Ge4SiS6 in Cc by DFT-HSE06 → calculated smallest valence-to-conduction band separation at the same k-point 2.33 eV
glaserite-type Tl₂MoO₄ in P-3m1 by DFT-r2SCAN → calculated electronic band gap 3.43 eV
Mg5Se4S in Immm by DFT-HSE06 → calculated smallest valence-to-conduction band separation at the same k-point 2.69 eV
MgMn₅O₈ in I-4m2 by r2SCAN+U (remark: the magnetic order is undecided) → net magnetization 0.36 μB per atom
LiOH (0 0 1) surface in P4/nmm by r2SCAN+rVV10 → surface formation energy 0.17 J/m2
Ti15VO24 in P1 by DFT-r2SCAN → modulus of elasticity in shear 96 GPa, Young modulus 254 GPa
1T-ZrTe₂ in P-3m1 by r2SCAN+rVV10 → average volume per atom 30.9 Å³ per atom
H₃PO₄ in R3 by r2SCAN+rVV10 → bulk modulus K 16 GPa